Calculated properties

SrCa3N2I2 (P3m1) by r2SCAN → calculated bandgap 2.61 eV
MgTi3Zn4 (Pmmm, orthorhombic) by r2SCAN → calculated bandgap 0.00 eV